Computed values

Calculations on F at an interstitial site in low-density amorphous InGaZnO4, ρ = 4.75 g cm⁻³ (at a site where it rests at charge -1 as a fluoride ion, with F bonded to Zn at 1.93 Å, In at 2.25 Å, Fermi level at the conduction band minimum, against ½F2) with HSE06 (relaxed in HSE06) (remark: a learned potential made the glass; not checked against measurements; one site in one model) yield a charged-state formation energy (q = -1) of -3.78 eV.
Calculations on GaP (F-43m) with Si replacing 1.56% of the Ga atoms (3.9×10²⁰ cm⁻³) (periodic array of neutral dopants, at the undoped r2SCAN lattice) with r²SCAN (remark: not checked against measurements) yield a Δ(E_F − E_CBM) on switching on spin-orbit coupling for the pristine host in the rigid-band approximation (RBA) at the same n-type carrier density of 0.000 eV.
Calculations on an excess Co atom in non-crystalline MgAl2O4 (charge 0, mean over cells) with PBEsol on r2SCAN geometries (remark: not checked against measurements; a learned potential made the glass; an electronic state is unsure; charge or spin leaves the guest in some cells) yield an overall barrier to travel 10 Å from the most stable position of 2.05 eV.
Calculations on one fluorine atom introduced into the amorphous Ta50N32O18 structure (in one cell, at the highest saddle of the easiest endless path, with nearby atoms Ta 1.99, Ta 2.12, N 2.28 Å away, without zero-point energy) with RPBE on rescaled r2SCAN geometries (remark: not checked against measurements; for H in metallic glasses such barriers are mostly above the measured ones; a learned potential made the glass) yield a per-atom permeation barrier relative to gaseous F2 of -1.18 eV and a diffusion barrier of 2.18 eV.
Calculations on a Lu–Cu defect pair (Lu_Hf–Cu_i) in monoclinic HfO2 (P21/c) (charge +1, spin 1/2, about C1 symmetry, nucleus: Hf with 7 O at 2.05 to 2.24 Å and 1 Cu at 2.55 Å, 2.55 Å from the atom with the most spin) with PBEsol on HSE06 geometries (remark: hardly checked against measurements for such a metal; the isotropic part lacks core polarization) yield an isotropic hyperfine coupling constant of ¹⁷⁷Hf of -5.68 MHz and a ¹⁷⁷Hf anisotropic hyperfine parameter b (A∥ = a + 2b) of -0.23 MHz.
Calculations on [Ge(C2O4)2(OH)2]²⁻(aq) (octahedral, singlet, ligand bound by 4 carboxyl O; ligand, in any protonation state: oxalate) with ωB97M-V/SMD//B3LYP-D4 with no outer waters yield a HOMO energy of -10.137 eV, a LUMO energy (may be a diffuse state) of 0.845 eV, a continuum solvation free energy ΔG_solv of -713.5 kJ/mol and an electric dipole moment with respect to the center of mass of 7.08 D.
Calculations on the gas-phase oxidative addition Rh(EtCp) + HF → RhH(EtCp)F with ωB97X-D3(BJ) yield a molar reaction entropy Δ_rS at T = 298 K and p = 1 bar of -157.3 J/(mol K) and a change in zero-point energy on reaction of 6.2 kJ/mol.
With r2SCAN+rVV10, we obtain for the reaction Si-Si + HCl → Si-Cl + H-Si of one molecule with one Si-Si bond in silicon-rich hydrogenated amorphous silicon nitride (SiN:H) with 13% H (modelled as Si52N56H16) (at one 2.43 Å bond picked for a low transition state, with the attacked Si bonded to 1 H, 2 N and 1 Si, and the leaving Si to 3 N and 1 Si at angles of 91°, 98° and 145° to the bond) (remark: barely checked against measurements; the glass is a bond-switching model; probably about 0.2 eV too low, to judge by coupled cluster on molecules) a TS energy (relative to the isolated molecule and bare glass) of 0.78 eV and a ΔE‡ relative to the molecule's lowest minimum beside the bond of 1.24 eV.
With r2SCAN+rVV10//rev-vdW-DF2, we obtain for HCOOH* → HCOO* + H* on acac-precovered Ir(111) (1.9 acac/nm²) (1.61 nm² cell, acac: acetylacetonate) (remark: the same calculation in rev-vdW-DF2 missed its lab check on clean surfaces' barriers) a transition-state energy relative to the adsorbed reactant of 0.43 eV and an E_a of the reverse step, with the products adsorbed apart as the reference of 1.26 eV.
With HSE06, we obtain for a B–vacancy defect pair (B_Al–V_N) in wurtzite AlN (P63mc) (net spin 1 μB at charge +2 and 0 μB at charge +1) (remark: such barriers missed their lab check, and real ones can be far lower) a classical barrier to electron trapping by the defect in charge state +2, from configuration-coordinate curves of 2.29 eV, an activation barrier for capture of an electron at charge +2, Marcus model of 1.95 eV, a classical hole-capture energy barrier from the crossing of the configuration-coordinate curves, initial charge +1 of 0.03 eV and a Marcus barrier height for hole trapping at the defect with charge +1 of 0.02 eV.
With HSE06 on r2SCAN geometries, we obtain for an O atom (bonded to 2 Ga and 1 Zn; 3.20 Å from the defect) at an O vacancy holding one H (charge +1; as H on metal; the missing O was bonded to 1 In, 1 Ga and 1 Zn; nearest metals Zn at 2.0 Å, Ga at 2.0 Å, In at 2.9 Å, Ga at 3.1 Å and Ga at 3.2 Å) in non-crystalline In–Ga–Zn oxide with [In]:[Ga]:[Zn] = 1:2:1 (remark: such values missed their lab check; a learned potential made the glass) a ¹⁷O quadrupolar coupling constant C_Q of 5.35 MHz.
With r2SCAN+rVV10//rev-vdW-DF2, we obtain for SiH2F2 adsorbed on Si-terminated Mo5Si3(110) (remark: the same calculation in rev-vdW-DF2 missed its lab check on binding energies) a G_ads (harmonic), 10 Pa, 200 °C of -0.16 eV, a G_ads (harmonic), 10 Pa, 300 °C of 0.10 eV and a G_ads (harmonic), 10 Pa, 400 °C of 0.34 eV.